Simulation summary

| crystal | system | theory | remark | ¹³C Fermi contact term a [MHz] | dipolar part of the ¹³C hyperfine interaction, (A∥ − A_iso)/2 [MHz] | local spin population from Voronoi analysis [electrons] |
|---|---|---|---|---|---|---|
| 4H-SiC | hydrogen-germanium pair (H(i)–Ge(Si)), 4H polytype, charge 0, spin 1/2, on the quasi-cubic site of Si, about Cs symmetry, nucleus: C with 3 Si at 1.87 to 1.90 Å, 1 Ge at 1.96 Å and 1 H at 2.11 Å, 2.11 Å from the atom with the most spin, mean of 2 alike | PBEsol on HSE06 geometries | this charge is never the stable one | 18.6 | 3.72 | 0.036 |